## BaLa₃, thin film exposing the (11-20) face, thickness of about 11 Å, with substitution of the outermost Ba by Sr
hybrid DFT (HSE06) results
density of states within about 0.2 eV of the Fermi level: 1.275 states/eV per atom

## SrNi₂Ge [R-3m, no. 166], (11-20) facet, film thickness 8.2 Å
DFT (r2SCAN) results
density of states within about 0.2 eV of the Fermi level: 0.758 states/eV per atom